Computed values

formula	symmetry	case	theory	remark	principal ²⁹Si hyperfine value (smallest in size) [MHz]	principal ²⁹Si hyperfine value (middle in size) [MHz]	principal ²⁹Si hyperfine value (largest in size) [MHz]
beta-Si3N4	P63/m	O on N's site next to interstitial O, charge 0, spin 1/2, on the N site with 3 Si at a mean 1.73 Å, about Cs symmetry, nucleus: Si with 4 N at 1.71 to 1.77 Å, 2.92 Å from the atom with the most spin, mean of 2 alike	HSE06	the isotropic part lacks core polarization	6.85	9.21	9.38